GaSb(100) with a TaRu overlayer; r²SCAN; interface energy 0.07 J m-2
Ge(110) with a HfZn2 overlayer; r²SCAN; interface energy 0.65 J m-2
SiGe(100) with a BaSi6 overlayer; r²SCAN; interface energy 0.04 J m-2
GaSb(100) with a TaS2 overlayer; r²SCAN; interface energy 0.10 J m-2
CdTe(001) with a Ta overlayer; r²SCAN; interface energy 0.69 J m-2
CdTe(110) with a TiB2 overlayer; r²SCAN; interface energy 1.79 J m-2
Pt2Ge on Ge(001); r²SCAN; interface energy -0.14 J m-2
c-BN(110) with a Ni3Ge overlayer; r²SCAN; interface energy 3.72 J m-2
InGaP2(001) with an YIr2 overlayer; r²SCAN; interface energy 0.07 J m-2
H-terminated diamond(100) with a NiSb overlayer; r²SCAN; interface energy 0.79 J m-2
Rh2Ge on AlN(000-1); r²SCAN; interface energy 2.15 J m-2
β-Ga2O3(100) with a Pd2Ge overlayer; r²SCAN; interface energy 1.78 J m-2
Y3Si5 on ZnO(0001); r²SCAN; interface energy -3.86 J m-2
β-Ga2O3(010) with a HfC overlayer; r²SCAN; interface energy -0.65 J m-2
VB2 on diamond(001); r²SCAN; interface energy 4.11 J m-2
ZnO(000-1) with a Ti2Ga overlayer; r²SCAN; interface energy -3.36 J m-2
Ti2Pd3 on SiGe(001); r²SCAN; interface energy 0.28 J m-2
K on F-terminated diamond(110); r²SCAN; interface energy -4.79 J m-2
AlSb(001) with a TiRu overlayer; r²SCAN; interface energy 0.58 J m-2
AlGaN2(000-1) with a LaPt2 overlayer; r²SCAN; interface energy 1.50 J m-2
BAs(110) with a NiGa overlayer; r²SCAN; interface energy 1.19 J m-2
ScRh3 on AlGaN2(0001); r²SCAN; interface energy 0.92 J m-2
Yb3Si5 on diamond(111); r²SCAN; interface energy 3.32 J m-2
Au on InP(001); r²SCAN; interface energy 0.39 J m-2
Si(110) with a Zr2Si overlayer; r²SCAN; interface energy 0.82 J m-2
AlGaSb2(001) with a Lu overlayer; r²SCAN; interface energy -1.71 J m-2
Si(110) with a PtSn4 overlayer; r²SCAN; interface energy 0.60 J m-2
β-Ga2O3(100) with a ScNiGa2 overlayer; r²SCAN; interface energy -1.86 J m-2
AlGaN2(10-10) with an YGa overlayer; r²SCAN; interface energy 0.54 J m-2
LaSi2 on diamond(110); r²SCAN; interface energy 3.43 J m-2
Si(100) with a La5Si3 overlayer, with Li segregated at the interface; r²SCAN; interface energy -0.02 J m-2
AlN(000-1) with an YAu overlayer; r²SCAN; interface energy 0.95 J m-2